{"compound": "GaP (F-43m) with Te on 3.12% of the P sites (7.7×10²⁰ cm⁻³)", "system": "periodic array of neutral dopants, at the undoped r2SCAN lattice, no spin-orbit coupling", "method": "TASK on r²SCAN geometries", "remark": "not checked against measurements", "conduction band energy at the L point with respect to the CBM in the pristine host [eV]": 0.232, "doping-induced shift of the L valley relative to the conduction band edge [eV]": 0.043, "E_c(Γ) − E_CBM in the undoped host [eV]": 0.797, "change from undoped to doped in the band-edge-referenced energy of the conduction valley at k = 0 [eV]": 0.094}